Simulation summary

With PBEsol, we obtain for a (101) film of Mg2PdSn2 (about 9 Å thick (on the ordered crystal's own axes), with Zn for the outermost Mg) a work function of 4.1 eV.

Calculations on O₆RuSr₄ in R3̄c with r²SCAN yield a largest spin moment on one atom of 1.498 μB.

Calculations on a Co substitutional on Cr in CrPPt₅ in P4/mmm (1 in 4) with r²SCAN yield a substitution energy of 0.8 eV.

Calculations on the (311) surface of NbIr3 in Pm-3m (5.9 Å film) with r²SCAN yield a work function of 4.6 eV.

With LDA, we obtain for P substituting for S in HfSn3S2Se6 in P2/m (1 in 4) (remark: doubtful: it includes the strain energy of another functional's geometry) a substitution energy of 2.1 eV.

Calculations on a neutral vacant Pd site (6-fold site) in As₂Pd₇Te₂Zn in I4/mmm (24-atom cell) with r²SCAN yield a density of states within about 0.4 eV of the Fermi level of 0.469 states/eV per atom.

Calculations on a neutral vacant Al site (site 3 of 4) in Al₈CaMg₃ in P3m1 (36-atom cell, from the pure elements) with PBEsol yield a formation energy of 0.8 eV.

With PBEsol, we obtain for Cu₈Li₃Zn₃ in C2/m a volume of 12 Å³ per atom.

Calculations on the (100) surface of Cs2AgAuCl2Br4 in I4/mmm (3.8 Å film) with HSEsol yield a calculated smallest direct gap of 2.153 eV.

With SevenNet-0 (machine-learned potential), we obtain for CoCu₆Ni₃ in C2 a volume of 11 Å³ per atom.

Calculations on a two-dimensional crystal of Mo₂SSe₂Te in C2/m (1 layer) with MGGAC (remark: doubtful) yield an ionization potential of 5.3 eV.

With SevenNet-0 (machine-learned potential), we obtain for AgBi₂Cu₃O₆ in P2₁/c a shear modulus (Hill average) of 19.90 GPa, a Young's modulus (Hill average) of 56.11 GPa, a highest zone-centre vibration of the computed cell of 504.8 cm⁻¹, a Poisson's ratio (Hill average) of 0.410, a longitudinal speed of sound in a polycrystal of 4.060 km/s and a transverse speed of sound in a polycrystal of 1.586 km/s.